MoHCl4 + H2 → MoH2Cl3 + HCl (gas-phase protonolysis)
functional: transition-state theory with Eckart tunneling on CCSD(T)//ωB97X-D3(BJ)
remark: the same calculation in ωB97M-V missed its lab check on rates; a lower saddle may exist; its basis overbinds saddles with such heavy atoms, so the barrier is probably too low
log₁₀ of the second-order rate constant (cm³ molecule⁻¹ s⁻¹) in the infinite-pressure limit at 100 °C: -25.1
log₁₀ of the second-order rate constant (cm³ molecule⁻¹ s⁻¹) in the infinite-pressure limit at 200 °C: -22.4
log₁₀ of the second-order rate constant (cm³ molecule⁻¹ s⁻¹) in the infinite-pressure limit at 300 °C: -20.5
log₁₀ of the second-order rate constant (cm³ molecule⁻¹ s⁻¹) in the infinite-pressure limit at 400 °C: -19.2

Ge dangling bond (backed by two Ge and one Si) with added F near the interface of SiO2 on relaxed Si0.25Ge0.75(001), 0.5 Å into the Si0.25Ge0.75 from interface 2
functional: DFT (r2SCAN)
remark: one site in one model; the site was built around H, so may be tight; a lower structure may be missing; not checked against measurements
energy gain on capture of a free F atom (positive if bound) without change of the charge state 0: 4.79 eV
binding energy (BE) relative to gas-phase atomic F (E_F − E_VBM = 0 in Si0.25Ge0.75, positive means bound): 4.79 eV
energy gain on capture of a neutral F atom from vacuum (Fermi level at the centre of the Si0.25Ge0.75 gap, positive if exothermic): 4.69 eV
F removal energy referenced to the free atom at E_F = E_v + E_g of Si0.25Ge0.75 (positive if bound): 4.45 eV

unpassivated Si(100) reconstructed into asymmetric dimers with p(2×2) periodicity, band of the umbrella of CH3 bonded to N (4 modes per cell) at the reacting site after the step Hf(NEtMe)4 → Hf(NEtMe)3* + NEtMe*, 1.2 nm² cell
functional: r2SCAN+rVV10
remark: not checked against measurements; the product may have lower forms
I_IR per cell (E ⊥ surface): 1.6 km/mol

zinc-blende GaAs [F-43m], interstitial Cl, in the lowest form on its migration path
functional: DFT (r2SCAN)
remark: this method missed its lab check
relaxation volume for q = -1, E_F at the VBM: 26.4 Å^3
relaxation volume for q = -1, E_F at the CBM: 8.6 Å^3

H abstraction from HCOOH* forming COOH* and H* on Rh(111) functionalized with 1.9 acac per nm², 1.57 nm² cell, acac: acetylacetonate
functional: harmonic transition-state theory on r2SCAN+rVV10//rev-vdW-DF2
remark: the same calculation in rev-vdW-DF2 missed its lab check on clean surfaces' barriers; any barrier to entering the layer is left out; the slab's lower magnetic state isn't used
log10(s_r) at 300 °C, with s_r the reactive sticking coefficient without blocking by the layer: 0.0

Cl at the symmetric Σ9 (221)[1-10] tilt GB in W (bcc), substituting for W, 1.11 solute atoms per nm²
functional: PBEsol+SOC + Landauer transport
remark: the same calculation in r2SCAN missed its lab check on pure metals' clean boundaries; may not be converged
Δγ_GB (specific resistance change from the clean GB): 0.080 fΩ m²
areal resistance: 2.02 fΩ m²
mean electron reflectance: 61.1 %
ballistic Landauer conductance per unit area: 0.3027 ×10¹⁵ S/m²

amorphous multicomponent oxide with In, Ga and Zn cations in a mole ratio of 1:3:6, Ga atom (bonded to 4 O; 2.65 Å from the defect) at interstitial H (charge -1; as a hydroxyl; nearest metals Zn at 2.4 Å, Ga at 2.4 Å, Zn at 2.5 Å, Zn at 2.6 Å and Ga at 2.6 Å)
functional: DFT (r2SCAN)
remark: not checked against measurements; a learned potential made the glass; metals trap two of the electrons, and in HSE06 such forms are almost never as stable as charge +1; includes a lasting rearrangement of the glass; without the cell's charged background, about 0.2 eV higher per unit of positive charge; with the core hole its sign may differ
Ga 1s XPS binding energy shift (initial-state approximation) referenced to the mean of all Ga sites in the defect-free film: 0.16 eV
defect-induced initial-state shift in the Ga 1s binding energy of the same atom: -0.11 eV

tetragonal SrTiO3 [I4/mcm], Al on Ti's site next to F on O's site, charge +1, spin 1/2, on the O site with 4 Sr and 2 Ti at a mean 2.49 Å, about C1 symmetry, nucleus: Ti with 6 O at 1.85 to 2.18 Å, 2.18 Å from the atom with the most spin
functional: hybrid DFT (HSE06)
remark: some of the distortion may be the host's own
⁴⁷Ti hyperfine matrix eigenvalue with the smallest absolute value: 0.48 MHz
⁴⁷Ti hyperfine matrix eigenvalue with the second-largest absolute value: 1.17 MHz
largest-magnitude principal value of the ⁴⁷Ti hyperfine tensor: 1.37 MHz
core contribution to A_iso(⁴⁷Ti): -0.44 MHz

amorphous In-Ga-Zn oxide (In:Ga:Zn = 1:3:2), Zn atom (neighbours O at 1.97, 2.00 and 2.01 Å; nearest metal Ga at 2.65 Å; 1.93 Å from the defect) at an O vacancy with one H 4.2 Å away (charge 0; as H on metal; the missing O was bonded to 2 In and 1 Ga; the metals nearest to the vacant site are Ga at 1.9 Å, Zn at 1.9 Å, Zn at 2.3 Å, In at 3.1 Å and Ga at 3.8 Å)
functional: DFT (r2SCAN)
remark: not checked against measurements; a learned potential made the glass; the isotropic part lacks core polarization; this form is never the stable one in HSE06
isotropic value of the ⁶⁷Zn hyperfine A tensor: 233 MHz
principal ⁶⁷Zn hyperfine coupling constant of smallest magnitude: 224 MHz
principal ⁶⁷Zn hyperfine coupling constant of intermediate magnitude: 226 MHz
⁶⁷Zn HFC tensor principal value of greatest magnitude: 249 MHz

TiB2 [P6/mmm], vacancy-mediated iridium diffusion, on Ti's site, paired with a vacancy of Ti
functional: PBEsol on r2SCAN geometries
remark: not checked against measurements; may not be converged with the cell's size
solute–vacancy binding energy (positive = attractive): 0.90 eV

Ge(111), with one H on each top Ge atom, etch step (*Ge)3GeCl + Cl2(g) → (*Ge)2GeCl2 + *GeCl (Cl2 breaking the Ge-Ge back bond), 1.25 nm² cell
functional: RPBE//r2SCAN+rVV10
remark: not checked against measurements; a ligand bridges two atoms, which the equation doesn't show; other bonds change too
product energy relative to the separated reactants: 0.08 eV

Ta2N [P-31m], interstitial boron atom (B_i), B takes a site of N and pushes that atom out, under 1 bar each of B2H6 and H2, if no compound forms
functional: RPBE on rescaled r2SCAN geometries
remark: not checked against measurements; the lowest interstitial has a host atom off its site, which may take a high barrier to reach; in the undisturbed crystal it would dissolve less, bind to vacancies more strongly and perhaps move faster; beyond the dilute limit, so only a formal value
log10 of the boron solubility (atoms per host atom) at 100 °C: 3.1
log10 of the boron solubility (atoms per host atom) at 400 °C: 4.0
log10 of the boron solubility (atoms per host atom) at 800 °C: 4.6